First-principles data

[r2SCAN+rVV10] aminated monoclinic HfO2(001), with 3.8 bridging NH2 and 3.8 bridging OH per nm², after replacing 2.8 NH2 per nm² by Br, 1.05 nm² cell (remark: the starting surface has a lower form): broken backbonds per supercell = 0.0
[r2SCAN+rVV10] initially bare Pd(110), after adsorbing 7.0 Cl per nm², 0.86 nm² cell (remark: its electronic state is in doubt; r2SCAN+rVV10's magnetism here may be an artefact): broken backbonds per supercell = 0.0